Computed values

La₂Ni₂Ga (010) (space group C2/c), d_slab = 5.5 Å by HSEsol (remark: doubtful: it includes the strain energy of another functional's geometry) -> surface energy γ 1.04 J/m2
NbIr2 (space group I41/amd), (101) surface, 7.7 Å film by N12 (remark: doubtful: it includes the strain energy of another functional's geometry) -> surface energy γ 3.24 J/m2
HfTi4C2N3 (space group I4mm), (110) surface, 8.6 Å film by r²SCAN -> surface energy γ 1.52 J/m2
Mg₆AuBi₂ (101̄0) (space group P6̄2m), d_slab = 13.2 Å by PET-OMat-S (machine-learned potential) -> surface energy γ 0.40 J/m2
Co₃Pt₃Ni₂ (100) (space group Immm), d_slab = 9.1 Å by PET-OMat-S (machine-learned potential) -> surface energy γ 2.24 J/m2
sodium aurate (NaAuO₂) (space group Cmcm), (100) slab, d_slab = 9.0 Å by r²SCAN -> surface energy γ 0.29 J/m2
W₄Mo₅ (110) (space group I4/mmm), d_slab = 13.3 Å by SOGGA (remark: doubtful: it includes the strain energy of another functional's geometry) -> surface energy γ 3.45 J/m2
GaAl₂Sb₃ (010) (space group Cc), d_slab = 19.5 Å by HSE06 -> surface energy γ 0.58 J/m2